DFT results

Task: estimate the harmonic transition-state theory on RPBE//rev-vdW-DF2 result for the elementary reaction TaNI₃* + H* → TaNI₂* + HI* on ε-TaN(101̄1) with N termination (remark: the barrier may be too low, as DFT didn't follow the whole path; the saddle is mainly another motion than the bond's breaking).
Answer: log10 of the forward reaction rate per site in s⁻¹ at unit coverages and 200 °C -9.2, log10 of the forward reaction rate per site in s⁻¹ at unit coverages and 300 °C -5.1, log10 of the forward reaction rate per site in s⁻¹ at unit coverages and 400 °C -2.3 and common logarithm of the rate constant of the back reaction in s⁻¹ per site, at 300 °C and unit coverages 7.4